Relaxed structures from a DFT study of Ir on Si's site at the 90° Shockley partial in Si (Fd-3m)

They can include metastable forms and reference structures, such as a clean host or a free molecule. Learned potentials proposed many of the starting structures, and made any amorphous part.

The defect in the dipole's cell (IrSi575, charge -1), relaxed in r2SCAN:
576
Lattice="18.8602 -18.9094 0.0129 21.0645 18.9094 -0.0214 0 0 15.3992" pbc="T T T"
Si 19.64 -16.149 0.027
Si 21.828 -15.346 0.024
Si 15.065 -13.006 0.02
Si 21.741 -12.987 0.016
Si 17.287 -12.207 0.021
Si 23.927 -12.153 0.012
Si 10.55 -9.875 0.019
Si 17.261 -9.84 0.014
Si 23.909 -9.808 0.006
Si 19.487 -9.053 0.011
Si 19.521 -6.691 0.009
Si 8.259 -5.887 0.013
Si 15.07 -5.897 0.005
Si 21.75 -5.901 0.004
Si 28.368 -5.875 0.01
Si 34.782 -3.611 0.016
Si 8.184 -3.513 0.002
Si 15.169 -3.53 0.003
Si 21.859 -3.541 0.001
Si 28.464 -3.512 -0.002
Si 3.677 -2.759 0.026
Si 17.443 -2.756 0.001
Si 17.742 -0.406 0.009
Si 36.649 -0.414 0.009
Si 34.391 0.338 0.02
Si 1.081 0.396 0.044
Si 20.263 2.747 0.002
Si 33.997 2.692 0.027
Si 7.34 2.792 0.004
Si 13.744 2.897 0.015
Si 29.345 3.407 0.035
Si 22.514 3.539 0
Si 36.208 3.537 0.012
Si 15.953 3.609 0.004
Si 29.368 5.807 0.019
Si 16.014 5.945 0.007
Si 22.62 5.899 0.001
Si 31.611 6.632 0.006
Si 18.226 6.713 0.001
Si 24.866 6.671 0.003
Si 24.894 9.039 0.003
Si 18.245 9.059 0.007
Si 13.843 9.843 0.023
Si 20.454 9.85 0
Si 27.13 9.82 0.015
Si 20.418 12.206 0.003
Si 27.103 12.198 0.004
Si 16.006 12.961 0.004
Si 22.628 12.993 0
Si 22.533 15.352 0.002
Si 18.085 16.137 0.009
Si 30.634 -2.563 0.122
Si 3.347 -0.399 0.089
Si 7.63 0.428 0.075
Si 13.812 12.179 0.057
Si 13.348 0.615 0.261
Ir 31.37 -0.414 0.59
Si 11.135 0.618 1.256
Si 11.719 -3.426 1.807
Si 23.334 0.384 1.848
Si 10.578 2.87 1.76
Si 18.422 -12.99 1.942
Si 25.026 -12.955 1.922
Si 13.9 -12.255 1.944
Si 20.629 -12.198 1.938
Si 13.895 -9.864 1.933
Si 20.599 -9.842 1.932
Si 27.191 -9.809 1.902
Si 16.134 -9.062 1.941
Si 29.406 -9.075 1.919
Si 9.432 -9.048 1.945
Si 22.807 -9.041 1.931
Si 29.406 -6.752 1.92
Si 16.169 -6.686 1.941
Si 22.839 -6.692 1.926
Si 9.435 -6.642 1.932
Si 18.416 -5.906 1.935
Si 25.054 -5.91 1.917
Si 11.686 -5.827 1.871
Si 25.15 -3.563 1.914
Si 18.521 -3.542 1.936
Si 20.774 -2.751 1.923
Si 27.367 -2.801 1.928
Si 14.057 -2.701 1.907
Si 33.305 -0.588 1.914
Si 27.698 -0.467 1.86
Si 21.057 -0.4 1.905
Si 37.698 0.399 1.932
Si 23.628 2.734 1.911
Si 4.076 2.762 1.939
Si 16.967 2.757 1.933
Si 32.744 3.384 1.941
Si 19.194 3.547 1.928
Si 25.925 3.476 1.904
Si 6.227 3.611 1.907
Si 12.711 3.734 1.919
Si 32.729 5.795 1.93
Si 19.297 5.902 1.926
Si 25.994 5.855 1.915
Si 12.734 6.042 1.928
Si 14.948 6.748 1.932
Si 21.522 6.696 1.924
Si 8.343 6.776 1.86
Si 28.269 9.017 1.937
Si 14.949 9.077 1.941
Si 21.555 9.056 1.927
Si 23.781 9.843 1.925
Si 17.15 9.853 1.93
Si 17.112 12.196 1.933
Si 23.754 12.208 1.927
Si 19.305 12.991 1.929
Si 25.978 13.005 1.929
Si 19.205 15.342 1.928
Si 21.392 16.143 1.924
Si 21.073 18.503 1.934
Si 16.317 -16.149 1.951
Si 18.519 -15.347 1.951
Si 31.578 -5.937 1.997
Si 31.548 -3.585 2.033
Si 4.832 -3.537 1.954
Si 33.755 -2.873 1.986
Si 7.056 -2.707 1.96
Si 14.528 -0.372 2.007
Si 4.478 0.414 2.008
Si 16.746 0.403 1.955
Si 30.438 2.561 1.977
Si 28.257 6.614 1.954
Si 6.791 -0.34 2.111
Si 29.963 0.186 2.272
Si 11.232 -0.341 3.463
Si 26.56 0.348 3.735
Si 9.468 3.688 3.695
Si 26.092 -9.065 3.835
Si 12.776 -9.035 3.849
Si 26.098 -6.737 3.843
Si 12.792 -6.635 3.826
Si 28.313 -6.031 3.846
Si 21.751 -5.902 3.849
Si 28.339 -3.725 3.848
Si 21.857 -3.547 3.843
Si 24.086 -2.759 3.833
Si 10.658 -2.649 3.755
Si 24.328 -0.407 3.8
Si 36.626 -0.411 3.846
Si 34.354 0.352 3.789
Si 20.274 2.748 3.848
Si 13.684 2.785 3.825
Si 22.526 3.537 3.834
Si 36.218 3.538 3.85
Si 22.63 5.901 3.842
Si 9.45 6.013 3.761
Si 18.207 6.69 3.85
Si 24.879 6.677 3.835
Si 11.642 6.782 3.847
Si 24.911 9.054 3.843
Si 27.146 12.247 3.848
Si 22.516 15.342 3.849
Si 19.644 -16.147 3.877
Si 21.83 -15.343 3.875
Si 15.072 -13.008 3.865
Si 21.734 -12.991 3.864
Si 17.293 -12.21 3.866
Si 23.926 -12.192 3.857
Si 10.547 -9.878 3.865
Si 17.266 -9.846 3.861
Si 23.893 -9.849 3.853
Si 19.491 -9.057 3.857
Si 19.526 -6.697 3.854
Si 15.054 -5.871 3.863
Si 8.322 -5.807 3.866
Si 34.827 -3.625 3.905
Si 15.128 -3.493 3.868
Si 8.309 -3.391 3.857
Si 3.653 -2.767 3.87
Si 17.421 -2.742 3.862
Si 3.331 -0.406 3.877
Si 17.723 -0.392 3.915
Si 1.096 0.402 3.859
Si 13.43 0.427 3.899
Si 19.996 0.396 3.859
Si 27.007 2.677 3.856
Si 34.001 2.707 3.851
Si 7.295 2.895 3.858
Si 29.357 3.362 3.934
Si 15.901 3.557 3.853
Si 29.369 5.781 3.896
Si 15.991 5.91 3.854
Si 31.611 6.626 3.857
Si 18.235 9.04 3.85
Si 11.638 9.104 3.851
Si 13.85 9.844 3.866
Si 20.444 9.838 3.852
Si 27.151 9.854 3.851
Si 13.829 12.173 3.884
Si 20.411 12.194 3.853
Si 16.024 12.95 3.877
Si 22.618 12.984 3.85
Si 18.114 16.143 3.861
Si 30.471 -2.855 4.013
Si 7.701 0.604 4.127
Si 29.917 -0.608 4.55
Si 9.906 0.609 5.126
Si 27.702 -0.614 5.518
Si 10.445 2.854 5.627
Si 11.709 -3.435 5.74
Si 23.309 0.399 5.742
Si 8.356 6.751 5.713
Si 16.305 -16.154 5.803
Si 18.511 -15.355 5.803
Si 18.416 -12.997 5.796
Si 25.023 -12.943 5.796
Si 13.942 -12.208 5.789
Si 20.624 -12.206 5.792
Si 20.589 -9.851 5.786
Si 13.916 -9.833 5.773
Si 27.196 -9.825 5.756
Si 9.429 -9.053 5.79
Si 22.797 -9.058 5.778
Si 29.401 -9.06 5.789
Si 16.151 -9.048 5.783
Si 9.433 -6.65 5.788
Si 16.182 -6.681 5.777
Si 22.82 -6.712 5.777
Si 29.401 -6.738 5.794
Si 31.606 -5.995 5.835
Si 18.426 -5.905 5.778
Si 25.03 -5.941 5.768
Si 11.68 -5.834 5.764
Si 4.816 -3.553 5.786
Si 25.093 -3.606 5.767
Si 18.534 -3.546 5.773
Si 27.302 -2.895 5.753
Si 20.785 -2.751 5.768
Si 33.713 -2.797 5.801
Si 7.026 -2.71 5.774
Si 14.017 -2.695 5.816
Si 21.068 -0.401 5.773
Si 33.45 -0.43 5.772
Si 4.314 0.406 5.831
Si 16.589 0.409 5.839
Si 37.734 0.399 5.756
Si 23.607 2.749 5.766
Si 4.077 2.772 5.788
Si 16.953 2.753 5.78
Si 19.189 3.54 5.77
Si 25.885 3.517 5.757
Si 32.864 3.506 5.798
Si 6.234 3.63 5.803
Si 12.658 3.588 5.752
Si 12.702 5.934 5.757
Si 19.295 5.899 5.773
Si 25.976 5.883 5.768
Si 32.786 5.878 5.781
Si 28.236 6.644 5.789
Si 14.913 6.705 5.777
Si 21.524 6.687 5.768
Si 14.932 9.047 5.787
Si 21.554 9.048 5.773
Si 28.261 9.035 5.778
Si 17.146 9.813 5.781
Si 23.781 9.831 5.77
Si 17.122 12.151 5.784
Si 23.749 12.197 5.771
Si 19.306 12.985 5.78
Si 25.971 12.991 5.772
Si 19.22 15.342 5.783
Si 21.408 16.144 5.782
Si 21.125 18.51 5.776
Si 31.582 -3.674 5.881
Si 6.524 -0.374 5.887
Si 14.266 -0.333 5.944
Si 30.644 2.664 5.877
Si 31.258 0.362 6.176
Si 9.812 -0.373 7.312
Si 26.745 0.331 7.506
Si 10.407 -2.682 7.598
Si 24.435 -0.408 7.62
Si 9.463 3.677 7.588
Si 9.441 6 7.64
Si 19.642 -16.15 7.731
Si 21.829 -15.348 7.726
Si 15.071 -12.999 7.721
Si 21.739 -12.99 7.717
Si 17.292 -12.203 7.722
Si 23.923 -12.16 7.713
Si 10.548 -9.869 7.719
Si 17.262 -9.838 7.714
Si 23.9 -9.818 7.706
Si 12.784 -9.055 7.7
Si 19.488 -9.052 7.711
Si 26.107 -9.036 7.682
Si 12.814 -6.669 7.676
Si 19.52 -6.691 7.708
Si 26.129 -6.696 7.693
Si 8.258 -5.886 7.712
Si 15.07 -5.896 7.705
Si 21.747 -5.901 7.702
Si 28.342 -5.93 7.714
Si 28.387 -3.585 7.715
Si 34.809 -3.634 7.702
Si 8.183 -3.512 7.702
Si 15.169 -3.529 7.702
Si 21.852 -3.542 7.7
Si 3.681 -2.76 7.729
Si 17.443 -2.755 7.699
Si 24.085 -2.753 7.687
Si 17.74 -0.405 7.705
Si 36.728 -0.412 7.697
Si 19.98 0.398 7.681
Si 34.515 0.364 7.672
Si 20.261 2.748 7.697
Si 27.021 2.689 7.651
Si 34.016 2.701 7.73
Si 7.338 2.791 7.704
Si 13.743 2.898 7.714
Si 29.332 3.429 7.723
Si 22.512 3.541 7.692
Si 36.225 3.545 7.718
Si 15.952 3.611 7.702
Si 29.36 5.824 7.709
Si 16.012 5.948 7.705
Si 22.618 5.9 7.697
Si 31.609 6.639 7.702
Si 11.646 6.742 7.679
Si 18.227 6.709 7.702
Si 24.864 6.673 7.695
Si 24.892 9.041 7.699
Si 11.644 9.064 7.685
Si 18.248 9.054 7.709
Si 13.85 9.825 7.72
Si 20.456 9.847 7.701
Si 27.13 9.82 7.707
Si 13.828 12.155 7.749
Si 20.421 12.202 7.705
Si 27.102 12.198 7.701
Si 16.022 12.94 7.698
Si 22.631 12.991 7.702
Si 22.538 15.35 7.706
Si 18.106 16.132 7.705
Si 30.603 -2.858 7.839
Si 3.355 -0.399 7.798
Si 1.094 0.397 7.759
Si 7.626 0.427 7.776
Si 13.349 0.615 7.961
Si 31.149 -0.617 8.346
Si 11.135 0.618 8.955
Si 33.326 -0.61 9.424
Si 11.72 -3.425 9.506
Si 27.578 -0.426 9.538
Si 23.307 0.39 9.548
Si 10.579 2.869 9.46
Si 18.421 -12.991 9.644
Si 25.024 -12.959 9.623
Si 13.894 -12.26 9.644
Si 20.628 -12.199 9.64
Si 13.892 -9.867 9.633
Si 20.597 -9.842 9.633
Si 27.187 -9.819 9.603
Si 16.131 -9.065 9.641
Si 29.404 -9.095 9.621
Si 9.43 -9.045 9.645
Si 22.805 -9.042 9.632
Si 29.399 -6.777 9.625
Si 16.166 -6.688 9.641
Si 22.834 -6.691 9.627
Si 9.435 -6.64 9.632
Si 18.413 -5.908 9.635
Si 25.049 -5.909 9.617
Si 11.686 -5.825 9.57
Si 25.138 -3.556 9.614
Si 18.518 -3.543 9.636
Si 33.747 -2.902 9.645
Si 20.769 -2.752 9.622
Si 27.354 -2.786 9.638
Si 14.058 -2.7 9.607
Si 21.04 -0.399 9.603
Si 23.617 2.739 9.607
Si 4.075 2.759 9.641
Si 16.968 2.76 9.632
Si 32.728 3.376 9.64
Si 19.196 3.545 9.628
Si 25.909 3.49 9.598
Si 6.226 3.608 9.609
Si 12.712 3.733 9.62
Si 32.717 5.793 9.626
Si 19.298 5.901 9.628
Si 25.986 5.866 9.612
Si 12.735 6.041 9.629
Si 28.248 6.628 9.648
Si 14.949 6.745 9.634
Si 21.524 6.694 9.625
Si 8.341 6.768 9.561
Si 28.265 9.026 9.633
Si 14.951 9.074 9.647
Si 21.555 9.055 9.628
Si 17.153 9.848 9.633
Si 23.782 9.841 9.626
Si 17.115 12.191 9.638
Si 23.754 12.206 9.629
Si 19.307 12.988 9.631
Si 25.979 13.002 9.629
Si 19.208 15.339 9.632
Si 21.394 16.141 9.628
Si 21.075 18.5 9.648
Si 16.32 -16.151 9.657
Si 18.521 -15.348 9.655
Si 31.595 -6.02 9.711
Si 4.833 -3.539 9.657
Si 7.056 -2.708 9.662
Si 14.532 -0.371 9.707
Si 4.479 0.412 9.717
Si 16.751 0.404 9.655
Si 37.7 0.397 9.652
Si 30.371 2.648 9.71
Si 31.576 -3.702 9.767
Si 6.792 -0.341 9.815
Si 29.77 0.344 9.932
Si 11.234 -0.341 11.163
Si 26.499 0.373 11.442
Si 9.469 3.686 11.396
Si 26.088 -9.069 11.535
Si 12.774 -9.036 11.549
Si 26.091 -6.742 11.542
Si 12.792 -6.635 11.526
Si 28.305 -6.041 11.544
Si 28.327 -3.736 11.544
Si 21.85 -3.549 11.543
Si 24.076 -2.757 11.536
Si 10.659 -2.649 11.455
Si 24.286 -0.402 11.506
Si 36.542 -0.42 11.521
Si 34.22 0.318 11.46
Si 33.971 2.688 11.547
Si 13.686 2.785 11.526
Si 22.527 3.537 11.539
Si 36.197 3.521 11.548
Si 22.63 5.901 11.545
Si 9.451 6.011 11.463
Si 24.879 6.677 11.541
Si 11.643 6.779 11.55
Si 24.911 9.054 11.546
Si 27.146 12.246 11.55
Si 19.643 -16.149 11.58
Si 21.829 -15.344 11.577
Si 15.058 -13.02 11.565
Si 21.733 -12.994 11.565
Si 17.283 -12.219 11.566
Si 23.924 -12.195 11.558
Si 10.546 -9.878 11.565
Si 17.261 -9.853 11.561
Si 23.89 -9.852 11.553
Si 19.486 -9.062 11.558
Si 19.522 -6.701 11.554
Si 15.053 -5.871 11.564
Si 21.746 -5.905 11.551
Si 8.322 -5.807 11.567
Si 34.808 -3.61 11.6
Si 15.128 -3.493 11.568
Si 8.31 -3.391 11.558
Si 3.651 -2.769 11.573
Si 17.422 -2.742 11.563
Si 3.326 -0.408 11.585
Si 17.725 -0.392 11.618
Si 1.088 0.399 11.573
Si 13.432 0.427 11.599
Si 19.998 0.395 11.568
Si 20.274 2.747 11.551
Si 26.976 2.698 11.556
Si 7.296 2.893 11.559
Si 15.903 3.557 11.554
Si 29.349 5.818 11.602
Si 15.992 5.91 11.558
Si 31.604 6.625 11.558
Si 18.208 6.691 11.552
Si 18.234 9.042 11.556
Si 11.638 9.099 11.556
Si 13.853 9.83 11.58
Si 20.444 9.838 11.554
Si 27.151 9.853 11.555
Si 13.833 12.155 11.616
Si 20.409 12.195 11.557
Si 16.016 12.959 11.571
Si 22.617 12.983 11.553
Si 22.514 15.341 11.554
Si 18.099 16.145 11.555
Si 30.467 -2.892 11.689
Si 29.309 3.423 11.657
Si 7.706 0.603 11.828
Si 29.871 -0.64 12.079
Si 9.909 0.609 12.827
Si 27.694 -0.618 13.166
Si 10.447 2.854 13.328
Si 11.71 -3.436 13.44
Si 8.357 6.753 13.413
Si 16.29 -16.161 13.5
Si 18.499 -15.362 13.501
Si 18.41 -13.002 13.495
Si 25.024 -12.942 13.496
Si 13.928 -12.222 13.488
Si 20.619 -12.209 13.491
Si 20.588 -9.853 13.486
Si 13.91 -9.842 13.473
Si 27.196 -9.822 13.456
Si 9.43 -9.054 13.492
Si 16.145 -9.054 13.483
Si 22.796 -9.058 13.478
Si 29.399 -9.055 13.49
Si 9.434 -6.651 13.488
Si 16.179 -6.685 13.478
Si 22.82 -6.712 13.477
Si 29.397 -6.732 13.496
Si 31.59 -5.966 13.546
Si 18.424 -5.907 13.478
Si 25.03 -5.938 13.468
Si 11.68 -5.834 13.465
Si 4.817 -3.555 13.486
Si 25.094 -3.604 13.464
Si 18.534 -3.547 13.475
Si 27.303 -2.894 13.451
Si 20.785 -2.752 13.473
Si 33.681 -2.8 13.496
Si 7.026 -2.711 13.475
Si 14.018 -2.695 13.517
Si 33.317 -0.455 13.491
Si 21.072 -0.403 13.486
Si 4.318 0.407 13.531
Si 16.59 0.409 13.542
Si 23.315 0.398 13.468
Si 37.656 0.385 13.453
Si 23.605 2.748 13.474
Si 4.079 2.772 13.488
Si 16.955 2.752 13.481
Si 19.191 3.539 13.473
Si 25.881 3.515 13.475
Si 32.824 3.472 13.496
Si 6.235 3.631 13.503
Si 12.659 3.588 13.453
Si 12.703 5.934 13.46
Si 19.296 5.898 13.475
Si 25.976 5.883 13.476
Si 32.77 5.853 13.48
Si 14.914 6.703 13.483
Si 21.525 6.686 13.471
Si 28.233 6.652 13.507
Si 14.933 9.044 13.5
Si 21.555 9.047 13.475
Si 28.259 9.039 13.487
Si 17.14 9.825 13.482
Si 23.781 9.83 13.473
Si 17.11 12.169 13.488
Si 23.749 12.196 13.473
Si 19.298 12.991 13.481
Si 25.971 12.989 13.473
Si 19.204 15.349 13.485
Si 21.394 16.146 13.481
Si 21.077 18.508 13.472
Si 31.539 -3.637 13.615
Si 6.527 -0.375 13.587
Si 14.267 -0.333 13.645
Si 30.588 2.638 13.558
Si 31.062 0.288 13.789
Si 9.814 -0.373 15.011
Si 26.824 0.308 15.222
Si 10.407 -2.682 15.297
Si 24.485 -0.413 15.329
Si 9.464 3.679 15.287
Si 9.442 6.003 15.339
Si 12.784 -9.057 15.4
Si 26.118 -9.015 15.38
Si 12.814 -6.671 15.376
Si 26.153 -6.669 15.391
Si 24.096 -2.753 15.39
Si 19.982 0.397 15.388
Si 27.037 2.673 15.358
Si 11.645 6.748 15.38
Si 11.642 9.071 15.386
